According to HSE06 ΔSCF on r²SCAN geometries, a Zn atom (neighbours O at 1.86, 1.94, 2.19 and 2.26 Å; nearest metal Zn at 2.84 Å; 2.59 Å from the defect) at interstitial H (charge +1; as a hydroxyl; nearest metals Zn at 2.5 Å, Ga at 2.5 Å, Zn at 2.5 Å, Zn at 2.6 Å and Zn at 2.7 Å) in amorphous Ga-Zn oxide (Ga:Zn = 1:5) (remark: not checked against measurements; a learned potential made the glass; without the cell's charged background, about 0.2 eV higher per unit of positive charge) has a Zn 2p XPS binding energy shift vs. the mean over Zn atoms in the defect-free film of 0.77 eV.